Simulation summary

orthorhombic Sr2ZrPbO6 (space group Pmma) by TPSS -> electron effective mass m* 0.40 m_0
monoclinic Bi2SnGeSb2Te8 (space group Pm) by rev-vdW-DF2 -> mean atomic volume 32.6 A^3/atom
tetragonal Ga2Se2Te (space group I4_1md), under biaxial strain of -1.5% in the (001) plane by MACE-MPA-0 (machine-learned potential) -> energy relative to the unstrained structure 2.433 meV/atom, average in-plane normal stress (+ tensile, − compressive) -0.891 GPa
tetragonal YMnCuP2 (space group I-4m2) by r2SCAN meta-GGA (remark: not the ground state) -> DOS within ~0.2 eV of E_F 0.412 states/eV per atom, spin polarisation of the electronic states near the Fermi level 1.32 %, maximum atom-resolved spin moment 2.935 μ_B
Pb2Mg2SSe3 (space group P4mm), at 6 GPa by mTASK -> directional harmonic mean hole mass ⟨1/m_h*⟩⁻¹ 0.282 m_0
orthorhombic Cs2Rb2TeSe (space group Imma) by r2SCAN meta-GGA (remark: doubtful) -> directional harmonic mean hole mass ⟨1/m_h*⟩⁻¹ 2.375 m_0
monoclinic XeC2O4F2 (space group C2/m), under an applied pressure of 1.5 GPa by rVV10 -> calculated band gap 2.96 eV
monoclinic LaC2 (space group C2/c) by DFT (PBEsol) -> elastic Debye temperature θ_D 345.1 K
tetragonal Sn2PbBi2 (space group I4/mmm) by r2SCAN meta-GGA -> formation energy 0.17 eV/atom
monoclinic PtZrSe3Te (space group Pm) by HSE06 hybrid DFT (remark: doubtful) -> calculated band gap 0.31 eV
cubic Sn3As4 (space group P-43m) by r2SCAN meta-GGA -> unit-cell parameter a 5.818 angstrom, crystallographic density D_x 5.531 g/cm3, mean distance to the closest neighbouring atom 2.653 angstrom, minimum first-shell coordination distance d_min of Sn 2.653 angstrom, longest Sn bond length in the first coordination shell 2.653 angstrom
tetragonal Ca2Cu2ZnO2S2 (space group I4/mmm), under biaxial strain of -1.5% in the (100) plane by DFT (PBEsol) -> directional harmonic mean hole mass ⟨1/m_h*⟩⁻¹ 0.689 m_0, energy relative to the unstrained structure 3.763 meV/atom, average in-plane normal stress (+ tensile, − compressive) -2.725 GPa
monoclinic Co2NiCu (space group P2_1/m) by HSE06 hybrid DFT (remark: doubtful: it includes the strain energy of another functional's geometry) -> formation energy 0.04 eV/atom
tetragonal Au5Al (space group P4/mmm), under biaxial strain of +0.8% in the (001) plane by SevenNet-l3i5 (machine-learned potential) -> mean atomic volume 17.9 A^3/atom
orthorhombic BaCuZn2 (space group Cmcm), +1.5% [100] uniaxial strain, lateral dimensions fixed by DFT (PBEsol) -> calculated band gap 0.00 eV
orthorhombic BaAg2SiO3Se (space group Cmm2) by HSE06 hybrid DFT -> calculated direct band gap 1.659 eV, directional harmonic mean hole mass ⟨1/m_h*⟩⁻¹ 1.135 m_0
trigonal Rb2AgCrI6 (space group P-3m1), NSP calculation by DFT (PBEsol) -> mean atomic volume 36.7 A^3/atom
rhombohedral NiAg2Mn2O6 (space group R3), under an applied pressure of 2 GPa by evGW@r2SCAN -> calculated band gap 3.37 eV
trigonal PbZnS2O8 (space group P-3) by DFT (PBEsol) (remark: without LO-TO splitting) -> highest-frequency Γ mode without LO–TO splitting 1100 cm^-1
orthorhombic Ba2Pd3As3 (space group Immm) by HSE12s -> DOS within ~0.4 eV of E_F 0.265 states/eV per atom
rhombohedral Hf2V3Os (space group R-3m) by MACE-MPA-0 (machine-learned potential) (remark: without LO-TO splitting) -> highest-frequency Γ mode without LO–TO splitting 216 cm^-1
C4Cl3CoO4Pb (space group R3) by rVV10 -> bulk modulus B 11 GPa
trigonal Pb3Nb2HfO9 (space group P-3m1) by MACE-MPA-0 (machine-learned potential) -> shear modulus (VRH average) 51.25 GPa, Hill-averaged Young's modulus 138.6 GPa, elastic stiffness constant C11 220.4 GPa, elastic stiffness constant C12 116.1 GPa, elastic stiffness constant C13 131.2 GPa, elastic stiffness constant C33 212.2 GPa
Au3Cu2 (space group P-3m1), +3.6% uniaxial strain along [11-20], other dimensions held by DFT (PBEsol) (remark: doubtful) -> energy relative to the unstrained structure 10.10 meV/atom
trigonal Sr3Ta2TiO9 (space group P-3m1) by r2SCAN+D3(BJ) -> formation energy -3.32 eV/atom
monoclinic Ag2Te2S (space group C2/m), -1.5% [010] uniaxial strain by r2SCAN meta-GGA -> longest S bond length in the first coordination shell 2.688 angstrom, mean ε_trans 0.576 %
hexagonal Sc6RuS2 (space group P-62m) by SCAN -> DOS within ~0.2 eV of E_F 0.871 states/eV per atom
MnRh2Ga (space group Fm-3m) by PBEsol+DMFT -> largest paramagnetic-state d-shell local moment at long times 3.902 μ_B, largest instantaneous d-shell magnetic moment 4.019 μ_B
cubic UNi4Zn (space group F-43m) by LDA+SOC -> calculated band gap 0.00 eV
LaYNi4Ga2 (space group P-6m2) by r2SCAN meta-GGA -> formation energy -0.53 eV/atom
rhombohedral Li5HF4 (space group R-3m), under biaxial strain of +3% in the (0001) plane by SG4 -> mean atomic volume 8.5 A^3/atom
VMo2Si3C6 (space group P3m1), +3% uniaxial strain along [1-100] by DFT (PBEsol) -> mean atomic volume 11.3 A^3/atom